First-principles data

* C7H10I2N2OSe (P-1): r²SCAN+rVV10 heat of formation -0.20 eV per atom
* tetragonal SrRhZn2Ga (P4/mmm): r2SCAN mean interband ε″ (800–2500 nm) 5.8
* orthorhombic Tl2MnCrS4 (Fddd): r²SCAN+rVV10 convex hull distance ΔE_hull 118 meV per atom, cohesive energy 3.71 eV per atom, density 5.39 g/cm³, formation energy with SOC -0.641 eV per atom
* tetragonal CaLaAu4Zn2 (P4/mmm): r2SCAN n(Zn 3d) per atom summed over filled states 10, zinc 3d band centre (filled states only, Fermi level at zero) -7.45 eV
* monoclinic TcSO6F (P21/c): r²SCAN+rVV10 shifted to the HSE06 gap refractive index at 589 nm for light polarized almost perpendicular to the bc plane 1.80, refractive index n along [010] at λ = 589 nm 2.04, RI at 589 nm (9° from the c axis) 2.13
* Li2V(CO3)(PO4) (P21): r²SCAN+U effective valence band density of states (300 K) 5.6e+20 cm⁻³, VB1–VB2 splitting in the spin channel of the VBM 0.08 eV, energy distance to the opposite-spin VBM 1.69 eV
* Ca2ScPt4Ga3 (P-4m2): r2SCAN ħω_p (intraband, unscreened) 3.27 eV, lowest bare plasma energy over all polarisations 2.56 eV, position of the lowest plasmon resonance 12.90 eV, negative of the ratio of the real to the imaginary part of the permittivity at 633 nm 0.40, absorptance averaged over the solar spectrum in the opaque limit 41 %, T_vis of a 10 nm film 35 %
* tetragonal Sc4Ni3Cu (P4/mmm): r2SCAN reflectivity for light of wavelength 450 nm 34 %, reflectivity for light of wavelength 550 nm 31 %, reflectivity for light of wavelength 633 nm 38 %, reflectivity for light of wavelength 650 nm 41 %
* cubic Na2TcO4 (Fd-3m): HSE06 calculated energy band gap 1.47 eV
* monoclinic Ag2HgCl2F2 (C2/m): r²SCAN shifted to the HSE06 gap RI at 589 nm (47° from the c axis) 1.94, index of refraction at 22° to the a-axis for a wavelength of 589 nm 2.20, refractive index n along [010] at λ = 589 nm 2.23
* hexagonal Y3Rh2AgIn3 (P-62m): r2SCAN average QTAIM charge of Y 1.66 e, average QTAIM charge of Rh -1.62 e, average QTAIM charge of Ag -0.91 e, average QTAIM charge of In -0.28 e
* orthorhombic Zr3AlC (Cmcm): r2SCAN cell volume per atom 18.2 Å³/atom